First-principles data

With r2SCAN with semicore states, we obtain for an O atom (bonded to 2 In and 2 Zn at 2.02 to 2.16 Å) in amorphous indium zinc oxide with an atomic In:Zn ratio of 5:1 (quenched, defect-free, sample ID 7) (remark: such values missed their lab check; a learned potential made the glass) a ¹⁷O NMR quadrupolar coupling parameter C_Q of 4.32 MHz. With r2SCAN molecular dynamics, we obtain for the recoil ejection of AlBr from the surface of (110) surface of aluminum, initially bare, with 1.1 bromine atoms added per square nanometer (COM kick to AlBr along the outward normal, E_recoil = 2.765 eV, 7 Al-Al bonds to slab, group's Al at depth 2.32 Å from topmost atom, A_cell = 0.90 nm², T = 0 K, one run) a ΔE_pot(t = 23.44 fs) of 0.32 eV, a ΔE_pot(t = 50.71 fs) of 0.94 eV, a ΔE_pot(t = 81.88 fs) of 1.54 eV, a ΔE_pot(t = 120.84 fs) of 1.97 eV and a ΔE_pot(t = 171.48 fs) of 2.29 eV. Calculations on the IrCl(CO)2···CH4 precursor complex on the gas-phase oxidative-addition pathway to IrH(CH3)Cl(CO)2 (spin singlet) with r2SCAN-D4//ωB97X-D3(BJ) (remark: not checked against measurements) yield an enthalpy relative to the separated reactants at 298 K of -30.8 kJ/mol. With r2SCAN+rVV10, we obtain for a 3-atom Pt cluster on the β-Si3N4(10-10) surface terminated by 4.5 NH2 and 4.5 NH per nm² (lowest-energy 3D or upright configuration) (remark: may include a change of the surface itself) a shortest Pt-Pt bond length in the cluster of 2.42 Å, a shortest bond length to surface N of 2.15 Å, a Σq_Bader over the cluster atoms of -0.39 e, a sum of the Hirshfeld spin moments of the cluster atoms of 0.0 Bohr magnetons and an E_adh, frozen free-cluster reference (positive = bound) of 4.45 eV. Calculations on Sb adsorbed on free-standing single-layer GaSe with r2SCAN+rVV10+SOC (remark: the same atoms are lower as another defect; such values missed their lab check) yield an acceptor level (0/-) above Ev of 2.52 eV, an acceptor level (0/-) below Ec of 0.05 eV and a Fermi-level position of the 0/-1 charge-state transition, with the vacuum level as zero of -3.54 eV. With HISS, we obtain for an O vacancy close to the SiO2/Si0.25Ge0.75(001) interface, with unstrained Si0.25Ge0.75 (4.0 Å from interface 1 in a-SiO2, coordinated by 2 Si) (remark: one site in one model; one charge is only metastable; not converged with the cell's size; the same calculation in HSE06 missed its lab check) a trap energy ET − EV for the +2/+1 transition, with respect to the Si0.25Ge0.75 valence band of -0.64 eV and a trap energy ET − EV for the +2/0 transition, with respect to the Si0.25Ge0.75 valence band of -1.63 eV. Calculations on C on O's site next to S on O's site in monoclinic HfO2 [P21/c] (in its lowest form at each charge) with HSE (remark: not checked against measurements) yield a relaxation volume (charge state -2, electron reservoir at the VBM) of 11.9 Å3, a V_rel (q = -2, EF = CBM) of 11.8 Å3, a slope of defect formation energy vs. (001) biaxial tensile strain, charge state -2, Fermi level at VBM of -428 meV/% and a linear coefficient of E_f(ε) for uniaxial stress in the [100] direction, ε > 0 in tension, charge state -2, εF at the VBM of -137 meV/%. Calculations on a Ga atom (bonded to 4 O; 3.02 Å from the defect) at interstitial H (charge -1; as a hydroxyl; nearest metals Zn at 2.3 Å, Zn at 2.4 Å, Zn at 2.6 Å, Zn at 2.7 Å and Ga at 3.0 Å) in amorphous gallium zinc oxide with an atomic Ga:Zn ratio of 1:2 with HSE06 on r2SCAN geometries (remark: such values missed their lab check; a learned potential made the glass; metals trap two of the electrons, and in HSE06 such forms are almost never as stable as charge +1; includes a lasting rearrangement of the glass) yield a nuclear quadrupole coupling constant C_Q of ⁷¹Ga of 21.1 MHz. Calculations on Cu_Ti in antiferrodistortive O3SrTi (net magnetization 0 μB (q = +1), 1 μB (q = 0)) with r²SCAN (remark: depends on the cell's size; the host itself traps this carrier about as well; may include a distortion of the host itself; this method missed its lab check) yield a donor level (+/0) above Ev of 0.55 eV and a donor level (+/0) below Ec of 1.75 eV. Calculations on H-substituted anatase TiO2 (I41/amd) ([H] = 9.1×10²⁰ cm⁻³, 1.56% of O sites) (periodic dopants in charge state q = 0, undoped lattice parameters from r2SCAN) with r²SCAN (remark: not checked against measurements) yield a Δ(EF − E_CBM) on switching on spin-orbit coupling for the pristine host in the rigid-band approximation (RBA) at the same n-type carrier density of 0.000 eV. With CCSD(T)//ωB97X-D3(BJ), we obtain for the gas-phase oxidative addition Rh(EtCp) + HF → RhH(EtCp)F (remark: the same calculation in ωB97M-V missed its lab check on transition metals' reaction enthalpies) a ΔHr(T = 298 K) of -138.6 kJ/mol. Calculations on NNb [Fm-3m, cubic] ((110)[1-10] shear at a constant hydrostatic pressure of 8 GPa, other stress components relaxed, stress and strain relative to the hydrostatic state) with r²SCAN (remark: in r2SCAN the structure is unstable, or nearly so, even before it's strained) yield a shear-induced dilatation at 1.4% shear strain of 0.0 %, a shear-induced dilatation at 3.5% shear strain of 0.2 %, a shear-induced dilatation at 7% shear strain of 0.8 %, a shear-induced dilatation at 10.5% shear strain of 1.7 %, a shear-induced dilatation at 14% shear strain of 2.9 % and a shear-induced dilatation at 17.5% shear strain of 4.2 %. With r2SCAN + T-matrix and Boltzmann transport, we obtain for C_O in rutile GeO2 (1×10²⁰ defects per cm³ in the -1 charge state, 1 unpaired spin each, without phonon-carrier scattering, isotropic average) (remark: this method missed its lab check on dopants that give free carriers; the defect's scattering is probably a little low; leaves out scattering by the defect's spin or reorientation) a κ_lat at room temperature with boundary scattering (L = 20 nm) of 14.2 W/mK, a κ_lat at room temperature with boundary scattering (L = 100 nm) of 25.7 W/mK and a κ_lat at room temperature with boundary scattering (L = 1000 nm) of 39.6 W/mK. With GGA-PBEsol, we obtain for Mn diffusion along the Σ27 (115)[1-10] symmetric tilt grain boundary in fcc Cu (remark: the same calculation in r2SCAN missed its lab check) an Em(Mn_Cu–V_Cu) along [1-10] of 0.75 eV, an Em(Mn_Cu–V_Cu) along [55-2] of 0.92 eV and an energy barrier for Mn interstitial or interstitialcy migration along [1-10] of 0.63 eV. With RPBE//rev-vdW-DF2, we obtain for SiH3CH3* → SiH2CH3* + H* on a CoSi(100) slab (Co/Si-terminated) with a preadsorbed Cp coverage of 1.9 nm⁻² (slab cell with a surface area of 1.56 nm²) (remark: not checked against measurements; it may split as it lands) an energy change of the surface reaction, each species adsorbed on its own of -0.17 eV. Calculations on O vacancy with added F near the amorphous HfO2/amorphous Al2O3 interface (z = 0.9 Å into amorphous HfO2, with z = 0 at interface 1) with HISS (remark: one site in one model; shallow levels aren't counted) yield a stable charge state q for any EF in the a-HfO2 gap of 1 e.